DFT results

1. Al4As4GaP (space group I-4m2): DFT (PBEsol) (remark: doubtful) mean electron mass 0.33 m_e
2. Br2Cl2HgNa2 (space group Cmmm): BEEF-vdW mean electron mass 0.42 m_e
3. Ba2O4Pt (space group Cmmm): DFT (PBEsol) (remark: doubtful: the gap is so narrow that the bands may be inverted) mean electron mass 2.16 m_e
4. Al3GaInN5 (space group Imm2): revTPSS mean electron mass 0.22 m_e
5. Cs4KNaAt6 (space group C2/m): r2SCAN meta-GGA mean electron mass 0.29 m_e
6. La2O4SeTeY2 (space group Amm2): r2SCAN+D3(BJ) mean electron mass 5.53 m_e
7. SeSnSrTe (space group Pmm2): LAK mean electron mass 0.33 m_e
8. Br2ClIK4 (space group I-4): DFT (PBEsol) mean electron mass 0.48 m_e